| Formula | Symmetry | Functional | Remark | Result |
|---|---|---|---|---|
| ordered In0.125Al0.875P0.625As0.375 | Cm | DFT-r2SCAN | doubtful: it includes the strain energy of another functional's geometry | E_f -0.66 eV atom⁻¹ |
| TiCaO3 | P4mm | GLLB-SC | - | CBM effective mass 0.79 m_0 |
| CuMg | Pm-3m | DFT-PBEsol | - | V/N 15.0 A^3/atom |
| Ge2CO6 | C222 | DFT (LDA) | doubtful: it includes the strain energy of another functional's geometry | E_f -1.49 eV atom⁻¹ |